formula, system, theory, remark, ionization potential [eV]
CdTeMoO6, "nanosheet, -3% uniaxial strain in its plane, at right angles to a shortest lattice vector", PBE0@PBE, -, 9.27
tungsten ditelluride, nanosheet, DFT (LDA), -, 4.91
bismuth(III) selenide, nanosheet, DFT (r2SCAN), -, 6.22
Ga3Se2S, "nanosheet, -1.5% biaxial strain in its plane", DFT-PBE, -, 6.01
SnTiF8, nanosheet, HSEsol, -, 12.49
tungsten disulfide, "nanosheet, +3% uniaxial strain along a shortest lattice vector", WC, -, 5.74
Pt3TeS2Se3, "nanosheet, -1% biaxial strain in its plane", rSCAN, -, 5.90
gallium selenide, nanosheet, DFT-PBE, -, 5.83
BiSbSe3, "nanosheet, +1% uniaxial strain along a shortest lattice vector", HSE06@PBE, doubtful, 6.00
WMoO6, "sheet, +2.4% uniaxial strain along a shortest lattice vector", DFT-PBE, doubtful, 8.05
WSeTe, nanosheet, DFT-PBEsol, doubtful, 5.34
Hf2ZrS6, nanosheet, r2SCAN+rVV10, -, 6.66